DFT results

| crystal | case | method | remark | result |
|---|---|---|---|---|
| gaseous Y(OMe)3 | name: trimethoxoyttrium | ωB97M-V//ωB97X-D3(BJ) | not checked against measurements | IP_ad 8.71 eV; electron affinity at the fixed neutral geometry 0.11 eV; adiabatic electron affinity 0.32 eV; E(neutral) − E(anion) at the anion's equilibrium geometry 0.53 eV |
| gaseous VCl2I | name: dichloroiodovanadium | ωB97M-V//ωB97X-D3(BJ) | not checked against measurements | IP_ad 9.24 eV |
| gaseous CH3CHN(CH2CH3)2 | - | ωB97M-V//ωB97X-D3(BJ) | not checked against measurements | IP_ad 4.88 eV |
| gaseous CH2Br2 | name: dibromomethane | ωB97M-V//ωB97X-D3(BJ) | not checked against measurements | AIE (cation rearranges) 10.07 eV; adiabatic electron affinity for forming the anion as weakly bound fragments 0.86 eV |
| gaseous SiH3SiH2NCH(CH3)2 | - | ωB97M-V//ωB97X-D3(BJ) | not checked against measurements | AIE (cation rearranges) 4.57 eV |
| gaseous RuOCl | name: chlorooxoruthenium | CCSD(T)//ωB97X-D3(BJ) | not checked against measurements; a ground state's spin is unsure | IP_ad 8.93 eV; electron affinity at the fixed neutral geometry 2.07 eV; adiabatic electron affinity 2.49 eV |
| gaseous NiBr | name: nickel monobromide | ωB97M-V//ωB97X-D3(BJ) | not checked against measurements; a ground state's spin is unsure | IP_ad 9.01 eV |
| gaseous MnCp2 | name: bis(cyclopentadienyl)manganese | B2GP-PLYP-D3(BJ)//ωB97X-D3(BJ) | this method's mean absolute error is over its lab check's limit; a ground state's spin is unsure | IP_ad 5.79 eV |